Calculated properties

Compound; System; Functional; Remark; Result
defect complex of an oxygen vacancy and an added nitrogen atom near the a-SiO2/a-InGaZnO4 heterointerface (model 2); distance from interface 1 into the amorphous InGaZnO4: 0.5 Å; HSE06 hybrid DFT; "one site in one model; this method missed its lab check"; isotropic N-14 hyperfine coupling of the atom with the most spin (charge state 0) 28.7 MHz
an O vacancy with added NH near the interface of amorphous Al2O3 on amorphous InGaZnO4; 0.7 Å into the amorphous InGaZnO4 from interface 2; HSE06 hybrid DFT; "one site in one model; this method missed its lab check"; isotropic N-14 hyperfine coupling of the atom with the most spin (charge state +1) 25.8 MHz